Computed values

Within HSE06 hybrid DFT, a complex of vanadium incorporated on the silicon sublattice and the carbon vacancy in 4H-carborundum (4H polytype, charge +1, spin 1, on the hexagonal site of C and the hexagonal site of Si, about C3v symmetry, nucleus: C with 4 Si at 1.86 to 1.91 Å, 3.48 Å from the atom with the most spin, mean of 6 alike) is found to have an isotropic ¹³C hyperfine coupling constant of 2.25 MHz, an anisotropic ¹³C HFC A_aniso (A∥ = A_iso + 2A_aniso) of 1.30 MHz, a net spin within the atom's Voronoi cell of 0.019 electrons, an integrated s spin density inside the atomic PAW sphere of 0.001 electrons and a spin-up minus spin-down p occupation in the atom's PAW sphere of 0.011 electrons.
Within RPBE on r²SCAN geometries, lithium diffusion by exchange with a vacancy in molybdenum hemicarbide (Mo2C) (Pbcn) (on the Mo site, paired with a V_Mo, axes a < c < b) (remark: not checked against measurements) is found to have a binding energy of the solute–vacancy pair (positive values mean binding) of 0.32 eV.